Calculated properties

optB88-vdW run on Y4Pb7Ge (space group Cm) (remark: doubtful: it includes the strain energy of another functional's geometry) finished: ΔH_mix relative to YGe2 (Cmcm) and YPb2 (Cmcm) = 36.11 meV atom⁻¹